Simulation summary

r²SCAN molecular dynamics gives the recoil ejection of Al from the surface of bare Al(100) (kick 50° from the outward normal at a random open azimuth to the Al atom, which has 8 Al-Al bonds to the surface and is outermost, 1.27 nm² cell at 0 K, one trajectory after a recoil of 7.923 eV) a normal translational energy E_n of Al at time 81.27 fs of 1.39 eV, a normal translational energy E_n of Al at time 98.91 fs of 0.86 eV and a normal translational energy E_n of Al at time 121.01 fs of 0.54 eV.